{"compound": "RbAgF₂(10-10) surface", "space_group": "R-3m", "system": "t_film = 5.9 Å", "method": "PET-OMat-S (machine-learned potential)", "surface energy per unit area [J/m²]": 0.22}
{"compound": "SrYPt₂P₂(11-20) surface", "space_group": "P-3m1", "system": "t_film = 4.1 Å", "method": "r²SCAN", "surface energy per unit area [J/m²]": 1.26}
{"compound": "LiNbRhIn", "space_group": "F-43m", "method": "r²SCAN", "remark": "doubtful", "orientationally averaged effective hole mass (harmonic average) [m_0]": 0.309}
{"compound": "Hf2S", "space_group": "P63/mmc", "system": "La substituting for Hf, 1 in 16", "method": "LDA", "density of states N(E) averaged over approximately E_F ± 0.4 eV [states/eV per atom]": 0.486}
{"compound": "tellurium (Te)", "space_group": "Pm-3m", "system": "antimony on a lattice site, 1 in every 64 substituted", "method": "r²SCAN", "cell length a [Å]": 3.190, "mean distance between the dopant and its 6 nearest neighbours [Å]": 3.106, "relative change in volume per atom [%]": -0.039}
{"compound": "NiBi₂F₈", "system": "lead incorporated on the bismuth sublattice in a sheet, 1 in every 6 substituted", "method": "HSE", "remark": "not the ground state", "calculated largest eigenvalue gap in the neighborhood of the Fermi level [eV]": 3.152, "calculated HOMO-LUMO gap [eV]": 1.442, "cell spin magnetic moment [μ_B]": 7, "maximum site-projected spin moment [μ_B]": 1.802}
{"compound": "MgTbNi", "space_group": "Cmcm", "method": "HSE", "net spin moment [μ_B/atom]": 2.13}
{"compound": "Ta₃W₃Mo₂", "space_group": "Amm2", "system": "titanium incorporated on the tantalum sublattice (next to 2 Mo, 2 Ta and 4 W), 1 in every 12 substituted", "method": "r2SCAN+SOC", "density of states N(E) averaged over approximately E_F ± 0.4 eV [states/eV per atom]": 0.633}
{"compound": "CaMgSb", "space_group": "I4/mmm", "system": "(100) surface, 4.4 Å film", "method": "PET-OMat-S (machine-learned potential)", "surface energy per unit area [J/m²]": 0.66}
{"compound": "PdAu₄Ag₄(110) surface", "space_group": "I4/mmm", "system": "t_film = 12.2 Å", "method": "r2SCAN+SOC", "work function [eV]": 4.60}
{"compound": "MgZn2V2O8", "space_group": "C2/m", "method": "r²SCAN", "transverse acoustic velocity v_T in polycrystalline form [km s⁻¹]": 3.611, "θ_D^el [K]": 540.5}
{"compound": "NaCuZrTe₃(100) surface", "space_group": "Pnma", "system": "t_film = 14.7 Å", "method": "GGA-PBEsol", "surface energy per unit area [J/m²]": 0.19}
{"compound": "In2CdGa5Se6S2", "space_group": "Cm", "system": "middle pair", "method": "r2SCAN+D3(BJ)", "pair interaction energy E_int (negative values indicate attraction) [eV]": 0.135}
{"compound": "barium aluminum sulfide (BaAl₂S₄)", "space_group": "I422", "method": "MACE-MPA-0 (machine-learned potential)", "Voigt–Reuss–Hill shear modulus [GPa]": 18.99, "E_VRH [GPa]": 47.99, "elastic modulus C11 [GPa]": 55.25, "elastic modulus C12 [GPa]": 19.84, "elastic modulus C13 [GPa]": 18.12, "elastic modulus C33 [GPa]": 87.01}
{"compound": "La₅Ag₂Sb", "space_group": "I4/mcm", "system": "lithium incorporated on the silver sublattice, 1 in every 8 substituted", "method": "vdW-DF2", "remark": "doubtful: it includes the strain energy of another functional's geometry", "substitution energy E_sub [eV]": 0.95}
{"compound": "ordered In₀.₁₂₅Ga₀.₂₅Al₀.₆₂₅P", "space_group": "Pm", "system": "boron incorporated on the aluminum sublattice (site 3 of 5), 1 in every 10 substituted", "method": "SevenNet-0 (machine-learned potential)", "substitution energy E_sub [eV]": 1.89}
{"compound": "ordered In₀.₅Ga₀.₂₅Al₀.₂₅P", "space_group": "Pm", "system": "neutral vacancy on the aluminum sublattice (site 2 of 2), simulation box of 32 atoms", "method": "HSE", "calculated HOMO-LUMO gap [eV]": 0.000}
{"compound": "Zr3Pt4Si4", "space_group": "C2/m", "method": "GGA-PBEsol", "remark": "doubtful: it relaxed to a cell whose proportions differ from the given one's by over 8%", "density of states N(E) averaged over approximately E_F ± 0.4 eV [states/eV per atom]": 0.343}
{"compound": "HfCoAl", "space_group": "P-62m", "method": "BLYP", "remark": "doubtful: it includes the strain energy of another functional's geometry", "heat of formation [eV atom⁻¹]": -0.58}
{"compound": "AgZn3GaS5", "space_group": "P1", "system": "Au substituting for Zn (site 1 of 6), 1 in 12", "method": "r²SCAN", "cell length a [Å]": 6.368, "length of lattice vector b [Å]": 6.703, "c-axis length [Å]": 10.15, "mean distance between the dopant and its 4 nearest neighbours [Å]": 2.466, "relative change in volume per atom [%]": 0.566}
{"compound": "CeCrS₃(010) surface", "space_group": "Pnma", "system": "t_film = 7.4 Å", "method": "MS0", "maximum site-projected spin moment [μ_B]": 2.879}
{"compound": "AuAlS₂", "space_group": "C2/c", "method": "GGA-PBEsol", "orientationally averaged effective hole mass (harmonic average) [m_0]": 0.409, "Voigt–Reuss–Hill shear modulus [GPa]": 37.70, "E_VRH [GPa]": 98.32, "Poisson's ratio (Hill)": 0.304, "polycrystalline P-wave velocity [km s⁻¹]": 4.559}
{"compound": "YIr2B2", "space_group": "Fddd", "system": "(010) surface, 6.9 Å film", "method": "r²SCAN", "surface energy per unit area [J/m²]": 2.01}
{"compound": "CaTi₂Ir₃(101) surface", "space_group": "P4/mmm", "system": "t_film = 8.7 Å", "method": "mBEEF", "density of states N(E) averaged over approximately E_F ± 0.2 eV [states/eV per atom]": 0.554}
{"compound": "Cd₂SnSe₄", "space_group": "I-42m", "system": "aluminum incorporated on the cadmium sublattice, 1 in every 10 substituted", "method": "r²SCAN", "cell length a [Å]": 5.986, "c-axis length [Å]": 11.50, "mean distance between the dopant and its 4 nearest neighbours [Å]": 2.416, "relative change in volume per atom [%]": -1.908}
{"compound": "K₄Cu₂SbBi", "space_group": "Amm2", "method": "TASK", "calculated largest eigenvalue gap in the neighborhood of the Fermi level [eV]": 1.801, "calculated HOMO-LUMO gap [eV]": 1.801}
{"compound": "Tl4ZrSe4", "space_group": "C2/m", "system": "sheet, 1 layer", "method": "HSE", "calculated bandgap [eV]": 1.84}
{"compound": "MgAg₈Sn₂", "space_group": "C2/m", "method": "r²SCAN", "calculated bandgap [eV]": 0.00}
{"compound": "rock-salt GaN", "space_group": "Fm-3m", "system": "W substituting for Ga, 1 in 16", "method": "PBEsol+SOC", "remark": "doubtful: the moment doesn't fit the electron count, so bands are partly filled on this k-mesh", "cell spin magnetic moment [μ_B]": 2.117, "maximum site-projected spin moment [μ_B]": 1.493, "maximum on-site orbital magnetic moment (absolute value) [μ_B]": 0.372}
{"compound": "Nb3Mn2Ru", "space_group": "P4/mmm", "system": "W substituting for Nb (next to 8 Mn and 6 Nb), 1 in 12", "method": "HSE12", "density of states N(E) averaged over approximately E_F ± 0.4 eV [states/eV per atom]": 0.357}
{"compound": "Ba3SrPt4Te4", "space_group": "C2/m", "method": "r²SCAN", "average distance from Ba to its 12 nearest neighbors [Å]": 3.541, "average distance from Sr to its 12 nearest neighbors [Å]": 3.485}
{"compound": "ordered In₀.₅Ga₀.₅S₀.₅Se₀.₅", "system": "lead incorporated on the gallium sublattice in a sheet, 1 in every 9 substituted", "method": "GGA-PBEsol", "remark": "doubtful", "work function [eV]": 5.14}